Calculated properties

Calculations on (111) cleavage through a layer of substitutional Y on Rh sites in Rh (rhodium) (space group Fm$\bar{3}$m) (4.0 Y per nm² or 1 per 4 primitive cells of the plane, neutral cell, cut between atomic planes 2.19 Å apart) with DFT-r2SCAN (remark: this method missed its lab check; r2SCAN probably overstates the clean faces' magnetism) yield a relaxed ΔW$_{sep}$ per Y atom (bulk-to-surface E$_{seg}$, negative if embrittling) of -1.37 eV and a change in relaxed work of separation ΔW$_{sep}$/W$_{sep}$,0 relative to the pure crystal of -19.3 %.